## sinoite (Si₂N₂O), Cr substitutional on Si, 0 charge state, S = 1, near-C1 symmetry
DD-PBE0 on HSE06 geometries results
spin population summed over all Cr atoms: 1.92 electrons
spin population summed over all N atoms: 0.01 electrons
spin population summed over all O atoms: 0.02 electrons
spin population summed over all Si atoms: 0.05 electrons

## diamond cubic Si (Fd-3m), Zn on Si's site next to interstitial Cr, charge 0, spin 2, about Cs symmetry
HSE06 results
spin population summed over all Cr atoms: 3.73 electrons
spin population summed over all Si atoms: 0.31 electrons
spin population summed over all Zn atoms: -0.04 electrons